Task: estimate the r2SCAN meta-GGA result for ZrB (space group R-3m).
Answer: formation energy -0.76 eV per atom

Q: What does r²SCAN+rVV10 give for Ba2SnO4(001) [I4/mmm]/Sb2Se3(101) [Pnma]?
A: The work of interfacial separation is 0.263 J m⁻², the shortest interatomic distance across the interface is 2.86 angstrom and the interface dipole Δ is -0.872 eV.